DFT results

## hexagonal Ti(10$\bar{1}$1)/orthorhombic PtF$_4$(010) stack
r²SCAN+rVV10 with HSE06 band edges results
remark: this method failed a lab check: a barrier's change between two metals on one substrate
electron injection barrier: 1.14 eV
hole injection barrier: 2.16 eV

## hexagonal Hf(0001)/orthorhombic InGaN$_2$(010) [wurtzite (10-10)] stack
r²SCAN+rVV10 with HSE06 band edges results
remark: this method failed a lab check: a barrier's change between two metals on one substrate
electron injection barrier: 0.11 eV
hole injection barrier: 1.49 eV

## GaSb(001)–Ca interface
r²SCAN results
specific interface energy γ$_i$: -3.18 J/m²

## Fm-3m TbAs(100) on P-43m Cu3NbSe4(100)
r²SCAN+rVV10 results
shortest interatomic distance across the interface: 2.54 angstrom